According to PET-MAD-S 1.6+D3(BJ) (machine-learned potential), Zr2Sn2S5Se3 [P3m1] has a V/N of 23.9 A^3/atom.
At the OFR2 level, trigonal NiPt2Co3 [P3m1] shows a density of electronic states g(E) within roughly 0.2 eV on either side of the Fermi level of 0.989 states/eV per atom, a spin polarization near the Fermi level of -65.05 % and a maximum local spin moment of 1.974 μB.
At the r2SCAN meta-GGA level, tetragonal CdMgTe2 [P-4m2] shows a theoretical direct gap E_g,dir of 2.002 eV.
According to DFT (PBEsol), monoclinic Mg4SSe2Te [C2] has an optical absorption threshold at 10 per micron of 3.678 eV, an optical reflectivity at a wavelength of 589 nm of 18.56 %, a n at 589 nm of 2.514, an extinction coefficient at 589 nm of 0.001, a n at 193 nm of 2.061 and an extinction coefficient at 193 nm of 1.801.
According to HSE06 hybrid DFT, beta-TiAl2O5 has a theoretical direct gap E_g,dir of 4.971 eV.
According to mBEEF, tetragonal AgCu3 [I4/mmm] (keeping the Cu3In lattice) (remark: doubtful) has a mean carrier speed at the Fermi energy of 11.21 10⁵ m/s.
According to optB88-vdW, hexagonal AlGaRh2Hf2 [P-6m2] has a density of electronic states g(E) within roughly 0.2 eV on either side of the Fermi level of 0.715 states/eV per atom.
According to HSEsol, χ-Co3W (biaxially strained by +2.4% in the (0001) plane, cell otherwise fixed) has a net magnetic moment μ of 0.63 μB/atom.
At the DFT (PBEsol) level, rhombohedral BiBa2I [R-3m] shows a bulk modulus B of 21 GPa.
At the HSE06 hybrid DFT level, orthorhombic Zn2HgMgTe4 [Amm2] (ε_biax = -2% in the (010) plane) shows a V/N of 30.9 A^3/atom.
According to PET-OMAD-S (machine-learned potential), monoclinic Cd5Mg2STe6 [Cm] (remark: without LO-TO splitting) has an ω_max(Γ) of 324 cm^-1.
According to DFT (PBEsol), cubic PtIrBa2O6 [Fm-3m] has a density of electronic states g(E) within roughly 0.2 eV on either side of the Fermi level of 1.117 states/eV per atom.